compound  system  theory  remark  valence band maximum below the vacuum level [eV]
tungsten disulfide (WS2)  two-dimensional structure  PBE+D3(BJ)  -  5.7
WSTe  two-dimensional structure, 180°-twisted bilayer, S-on-Te stacking  PBE+D3(BJ)  doubtful  3.1
WSSe  two-dimensional structure, 180°-twisted bilayer, Se-on-S stacking  DFT (LDA)  doubtful  5.9
BiSbSeTe2  two-dimensional structure, 180°-twisted bilayer, Te-on-Sb stacking  PBE+D3(BJ)  doubtful  4.9
ordered In0.5Ga0.5Te  two-dimensional structure, untwisted bilayer, Te facing a hollow of the other layer  r2SCAN+D3(BJ)  doubtful  5.3
HfSSe  two-dimensional structure, bilayer, 0° twist, S atop Se  DFT (LDA)  doubtful  5.8
ScSbSe2Te  two-dimensional structure, bilayer, 0° twist, Te atop Se  revTPSS  doubtful  4.0
MoSeTe  two-dimensional structure  HSE06@PBE  doubtful  5.6